Simulation summary

crystal	space group	system	theory	remark	result
rock-salt TiN	Fm-3m	Ta migration by the vacancy mechanism, path: the lowest for long-range travel, on Ti's site, paired with a vacancy of Ti	r2SCAN	not checked against measurements	migration barrier 4.86 eV; migration volume (positive if pressure raises the barrier) 7.1 Å³; slope of the migration barrier with tensile biaxial strain in the (001) plane (minimum over orientations) -360 meV/%; slope of the migration barrier with tensile biaxial strain in the (001) plane (maximum over orientations) -130 meV/%; slope of the migration barrier with tensile strain under uniaxial stress along [100] (minimum over orientations) -148 meV/%; slope of the migration barrier with tensile strain under uniaxial stress along [100] (maximum over orientations) 41 meV/%
surface-bound Si₃H₈ on (210)-oriented HfSi (silicon termination, axial lengths b < c < a)	-	-	rev-vdW-DF2	an adsorbate has partly split	zero-point energy change on adsorption -0.01 eV; net Bader charge on the adsorbate -1.35 e; work function change on adsorption (one adsorbate per 1.07 nm²) 0.34 eV; highest harmonic wavenumber of the adsorbate 2094 cm-1
clean (0001) surface of ruthenium	-	surface Ru atom (bonded to 9 Ru, and to Cl of the adsorbate; level with the adsorbate-free surface's top heavy atom; one of 3 alike) beside reacted AlCl3 (split into AlCl2 (on Ru) and Cl (on Ru)), coverage 0.99 per nm²	r2SCAN on r2SCAN+rVV10 geometries	other products may be lower	Bader charge of Ru (ground state) 0.08 e; Bader charge of Ru (with the core hole, counting its charge) -0.20 e
the gas-phase ion-pair formation e⁻ + MoCl3Br2 → MoCl2Br2⁺ + Cl⁻ + e⁻	-	-	r2SCAN-D4//ωB97X-D3(BJ)	not checked against measurements	thermochemical threshold energy at 0 K 6.88 eV
reaction Mo((CH3)3CN)(N(CH3)2)2* → Mo(N(CH3)2)2* + (CH3)3CN* on Si-terminated tetragonal MoSi2(112)	-	-	optB88-vdW//rev-vdW-DF2	the same calculation in rev-vdW-DF2 missed its lab check; the barrier may be far too high, as the path may not begin at the reactant's lowest pose	activation barrier from the adsorbed reactant 0.95 eV
aqueous reaction Y(OH)₂(H₂O)-OSi(OH)₃ + HF (Y–O cleavage, Y silicate cluster model)	-	3 further explicit waters, etchant at 1 mol/L, a path on which the metal first binds the new group	ωB97M-V/C-PCM//B3LYP-D4	this method missed its lab check; the change with temperature is unreliable; the metal has fewer neighbors than in many solids, so may react far more easily than its film; the metal may hold too few waters; ωB97M-V's barriers on metals are below measured ones; forms with a further bridge, which can be much lower, were left out	log10 of the Eyring rate per bond in s⁻¹ (80 °C, 1 mol/L of etchant) 5.1
Si₃₂P₄O₇₄ supercell representing PSG with Si/P = 8	-	reaction P-O + H2 → P-H + H-O of one molecule with one P-O bond, at one 1.57 Å bond picked as typical, with the attacked P bonded to 4 O, and the leaving O to 1 P and 1 Si at an angle of 153° to the bond, before the molecule comes	r2SCAN+rVV10	the glass is a bond-switching model	Bader charge of the attacked P 3.78 e; Bader charge of the leaving O -1.61 e
gas-phase dissociation B(iPr)Cl2⁺ → BCl2⁺ + iPr	-	-	ωB97M-V//ωB97X-D3(BJ)	not checked against measurements	dissociation energy at 0 K 1.62 eV
Si DB backed by three Si atoms near the Si(001)/HfO₂ interface	-	0.7 Å into the Si from interface 2, the lower (001) face of Si against HfO2, total charge +1, reaction: Si-H + H in a bond of the channel → bare Si + H2	r2SCAN + transition-state theory with a kT/h prefactor	one path at one site in one model; the same calculation in HSE06 missed its lab check	log10 of the zero-point-corrected forward rate per second (at 125 °C) 2.2; log10 of the zero-point-corrected forward rate per second (at 400 °C) 6.8; log10 of the zero-point-corrected reverse rate per second (at 125 °C) 7.6; log10 of the zero-point-corrected reverse rate per second (at 400 °C) 10.0
Mo substituting for Si at the coincidence interface of tetragonal MoSi2(110) with two sheets of graphene	-	one antisite atom per 0.71 nm², matched at 4:13 surface cells, rotated by 13.9°, graphene strained by 2.1% and 1.8%	RPBE+D4	the same calculation in r2SCAN missed its lab check; an idealized interface, with no sites tried inside the graphene	Rice-Wang change in the work of separation per antisite atom (negative if embrittling) (antisite atom on the graphene fracture surface) 7.33 eV
ZrO₂ in the polar orthorhombic Pca2_1 phase	-	(111) film at +2% biaxial strain, uniform polarization reversal with the polar and spacer layers swapping roles	r2SCAN+rVV10	-	mean travel of the anions relative to the cations 0.527 Å; effective charge of an anion over its travel -1.96 e
cyclo-CCCHCHCHCH adsorbed on Mo(321)	-	-	rev-vdW-DF2	this method missed its lab check	formation energy (against CH4(g) and H2(g)) 4.64 eV